Simulation summary

## clean monoclinic ZrO2(-111) slab, surface Zr atom (bonded to 5 O, and to O of the adsorbate; 1.1 Å below the adsorbate-free surface's top heavy atom) beside intact adsorbed CF3COOH, surface coverage 0.75 nm⁻²
PBEsol ΔSCF on r²SCAN+rVV10 geometries results
remark: its lab check passed, but had no case like this; its calibration, in a metal, may not carry over; at best metastable, as a reacted form is lower; a bond of the surface opens; less sure for a transition metal in a compound
binding energy E_b of the zirconium 3d5/2 level with respect to the vacuum level of the surface without adsorbates (calibrated to one measured line): 186.36 eV